DFT results

HSE06 on r²SCAN geometries predicts that an H atom (neighbours Zn at 1.79 Å (which has 4 O); nearest O at 2.00 and 2.31 Å) with the most spin in its sphere at interstitial H (charge 0; as H on metal; nearest metals Zn at 1.8 Å, Ga at 2.3 Å, Zn at 2.4 Å, Ga at 2.5 Å and Ga at 3.3 Å) in non-crystalline InGaZnO$_4$ formed by cooling at 270 kelvin per picosecond (remark: a learned potential made the glass; the structure isn't a minimum in HSE06; this form is never the stable one in HSE06) has a ¹H isotropic hyperfine coupling constant of 1055 MHz, a principal ¹H hyperfine coupling constant of least magnitude of 1051 MHz, a ¹H hyperfine coupling tensor principal component (intermediate in magnitude) of 1057 MHz and a principal value of A(¹H) with the largest magnitude of 1058 MHz.
r²SCAN+rVV10 gives the reaction Mo(CO)6 → Mo(CO)5* + CO at a full inhibitor layer of acetic acid (bound by AcOH + OH* → C2H3O2* + H2O; 3.4 per nm²), less one molecule per cell, on a-SiO$_2$ (4.1 OH/nm²) (1.45 nm² surface unit cell) (remark: not checked against measurements; one patch of a glass that a learned potential made; the slab has a lower form) a transition-state energy relative to the separated reactants of 0.75 eV, a reaction barrier from the adsorbed state of 1.40 eV, a shift of the transition-state energy by the inhibitor, inhibited less uninhibited surface, each at its best site of 0.38 eV, a reaction energy with the products still adsorbed, referenced to the separated reactants of 0.44 eV and a reaction energy to the fully separated products, referenced to the separated reactants of 0.65 eV.
HSE06 on r²SCAN geometries predicts that an O atom (neighbours Ga at 1.90 Å (which has 4 O), Ga at 1.91 Å (3 O), Zn at 2.04 Å (4 O), Zn at 2.30 Å (5 O); 2.41 Å from the defect) at an O vacancy (charge +1; the missing O was bonded to 2 Ga and 1 Zn; nearest metals Ga at 1.6 Å, Zn at 2.6 Å, Ga at 2.7 Å, Ga at 3.1 Å and Zn at 3.2 Å) in amorphous Ga-Zn oxide (Ga:Zn = 1:1) (remark: not checked against measurements; a learned potential made the glass; this form is never the stable one in HSE06) has an oxygen-17 isotropic hyperfine coupling (HFC) of -102 MHz, a ¹⁷O hyperfine principal value (smallest in magnitude) of -91.0 MHz, an intermediate-magnitude principal value of the ¹⁷O hyperfine tensor of -92.0 MHz and a largest-magnitude principal value of the ¹⁷O hyperfine tensor of -123 MHz.
rev-vdW-DF2 gives an ordered monolayer of the thiol C6H5F9S (R-SH → RS* + H*, R = 1H,1H,2H,2H-perfluorohexyl, H* on a surface anion) on pristine ($\bar{1}$11) facet of monoclinic-phase HfO$_2$ (surface density 2.29 molecules per nm², 1 in each cell) a number of gauche defects in the tails of 0 per cell, an average number of molecule–surface bonds of 2 per molecule and an average adsorbate–substrate bond length d(S–Hf) of 2.74 Å.
rev-vdW-DF2 predicts that the CH$_3$C(CH)(CH$_3$)NH$_2$/Mo(110) adsorption system (remark: this method missed its lab check) has a reaction energy to form it from the gases CH$_4$, NH$_3$ and H$_2$ of 1.47 eV.
r²SCAN + defect scattering theory gives a Li substitutional in elemental ruthenium in P6$_3$/mmc, No. 194 a Δρ$_0$,avg/c in the dilute limit of 6.35 μΩ cm per at.%, a specific residual resistivity along the a axis (dilute limit) of 6.74 μΩ cm per at.% and a dilute-limit defect resistivity per at.% for current along c of 5.57 μΩ cm per at.%.
transition-state theory on HSE06-D3(BJ)//r²SCAN+rVV10 with a ωB97M-V cluster correction predicts that the reaction PH2C(CH3)3(g) → PHC(CH3)3* + H* (dissociative adsorption) at the two atoms of one dimer (bare Si and bare Si) on otherwise H-passivated Si(001)-2×1 surface (surface cell area 2.36 nm²) (remark: r2SCAN+rVV10 missed its lab check on barriers) has a log10 of the surface reaction rate constant in s⁻¹, starting from the adsorbed state, at 400 °C of 6.8, a log10 of the surface reaction rate constant in s⁻¹, starting from the adsorbed state, at 600 °C of 8.2, a log10 of the surface reaction rate constant in s⁻¹, starting from the adsorbed state, at 800 °C of 9.1 and a log10 of the surface reaction rate constant in s⁻¹, starting from the adsorbed state, at 1000 °C of 9.8.
CCSD(T)//PBE0-D3(BJ) predicts that the gas-phase reaction HfF2 → HfF + F (remark: not checked against measurements; spin-orbit coupling is treated only roughly) has a ΔH$_{diss}$(298 K) of the bond of 665.7 kJ/mol.
PBEsol ΔSCF on r²SCAN+rVV10 geometries gives a surface Al atom (bonded to 3 O, and to F of the adsorbate; 0.2 Å above the adsorbate-free surface's top heavy atom) beside reacted SiMe3F (split into C2H6FSi (on Al and O) and CH3 (on Al)) on bare (0001) surface of α-Al$_2$O$_3$ (0.73 nm⁻² coverage) (remark: its lab check passed, but had no case like this; other products may be lower) an aluminum 2p3/2 core-electron binding energy shift (ΔCEBE) from the same level in the substrate of 0.36 eV.